α-cristobalite SiO2(101) with 4.9 single silanols per nm², band of the torsion of OH bonded to Si (one mode per cell) at the reacting site before the step O-HfI3* + NH3 → O-HfI2(NH2)* + HI (earlier: HfI4 binds at O-H and loses I as HI), 1.6 nm² cell | rev-vdW-DF2 (remark: not checked against measurements) | integrated IR absorption intensity per cell, polarised along the surface normal 0.0 km/mol